DFT results

Task: estimate the r²SCAN result for K2CuTaO4 [#123].
Answer: density 5.32 g/cm³, energy above competing phases 6 meV/atom and cohesive energy 5.35 eV/atom

Q: What does HSE give for LiRaF3 [#129]?
A: The computed least direct gap is 8.53 eV, the density is 6.36 g/cm³ and the energy above competing phases is 94 meV/atom.

Q: What does r2SCAN+rVV10 give for Na2CuP [#63] (remark: without LO-TO splitting)?
A: The highest zone-center phonon frequency is 378 cm-1.

Task: estimate the GGA-PBEsol result for RbCu4PoS2 [#123].
Answer: phonon-limited resistivity at 300 K along the best direction 29.98 μΩ cm, ratio of the highest to the lowest resistivity by direction 14.14, phonon-limited resistivity at 77 K by Ziman's formula 9.44 μΩ cm, rise of the phonon-limited resistivity with temperature at 300 K 0.34 % per K, Drude lifetime of the electrons at 300 K 12.7 fs and plasma energy in PBEsol 2.98 eV

Q: What does r²SCAN give for V3Sn [#63] (non-spin-polarized)?
A: The formation energy is -0.1 eV/atom.
In the lab, V3Sn (cubic, Pm-3n) shows a formation enthalpy of -66.9 kJ/mol (298 K).

Task: estimate the r²SCAN result for Na3SbSe3 [#198].
Answer: hole mass in the heaviest direction 5.60 mₑ, holes' distance to the next band at their edge 0.05 eV, electrons' least distance to the next band, among the states near their edge 0.00 eV, holes' least distance to the next band, among the states near their edge 0.00 eV, distance from the electrons' edge to the other spin's 0.00 eV and distance from the holes' edge to the other spin's 0.00 eV

Task: estimate the r2SCAN+rVV10 result for RbTlBr3 [#225].
Answer: net magnetic moment 0.0 μB/atom

Task: estimate the r2SCAN+D4 result for ZnZrN2 [#166].
Answer: computed Kane energy of the transition across the least direct gap 3.77 eV and computed height of the onset of absorption above the band gap 0.65 eV

Task: estimate the r²SCAN result for RuSi3As3 [#8].
Answer: density 5.26 g/cm³, energy above competing phases 131 meV/atom, cohesive energy 4.30 eV/atom and states at Fermi level 0.60 per eV per atom

Q: What does PBE, from the optical spectrum give for ScZr2Ru2Cu [#164] (wavelength: 633, thickness: 10)?
A: The plasma energy of the free electrons is 4.25 eV.

Task: estimate the Boltzmann transport with scattering in proportion to the density of states (r2SCAN's bands fitted to HSE06's, with spin-orbit coupling) result for lead magnesium tungstate [#148] (temperature: 600, bands: hse06, doping: 21).
Answer: Seebeck coefficient with 10²¹ electrons per cm³ at 600 K, with scattering in proportion to the density of states -81 μV/K and Seebeck coefficient with 10²¹ holes per cm³ at 600 K, with scattering in proportion to the density of states 32 μV/K

Q: What does r2SCAN, for the best-conducting or the mean polarisation give for Li2Hg2In [#127]?
A: The energy of the lowest plasmon for the best-conducting or the mean polarisation is 10.01 eV.

Task: estimate the r2SCAN+rVV10 result for TlBi [#123].
Answer: volume 31 Å³/atom

Task: estimate the r²SCAN result for ZnPtS2 [#131].
Answer: volume 19 Å³/atom

Task: estimate the r²SCAN result for LiOsBe3Si [#160].
Answer: phonon-limited resistivity at 300 K 36 μΩ cm

Task: estimate the HSE result for CdAsP [#24].
Answer: computed band gap 1.1 eV

Q: What does r²SCAN give for Y5NiPb3 [P63/mcm]?
A: The formation energy is -0.7 eV/atom.

Task: estimate the r²SCAN result for Ac2TiGe2O9 [#23].
Answer: electronic permittivity 4.15, lowest optical vibration at Γ 76 cm⁻¹, highest vibration at Γ, with the longitudinal shift 723 cm⁻¹ and mean frequency of the polar vibrations 176 cm⁻¹

Task: estimate the r²SCAN result for LiSbS2 [Fd-3m].
Answer: mean electron effective mass 0.40 m_e

Q: What does r2SCAN+rVV10 give for Sc2SCl2 [#164]?
A: The width of the clear window above the lowest plasmon is 2.42 eV, the width of the hyperbolic range of photon energy is 1.17 eV, the chroma C* is 12, the lightness L* is 75, the redness a* is 5 and the yellowness b* is -11.

Q: What does r2SCAN, for one domain at 0 K give for BaW2TeO9 [#4]?
A: The size of the longitudinal piezoelectric coefficient d along c is 0.0 pC/N.

Q: What does HSE give for K2NiP2 [#63]?
A: The computed band gap is 1.9 eV.

Task: estimate the r2SCAN+rVV10 result for tin monoxide [#31].
Answer: net magnetic moment 0.0 μB/atom

Task: estimate the HSE result for MnAs2 [#24].
Answer: computed least direct gap 1.31 eV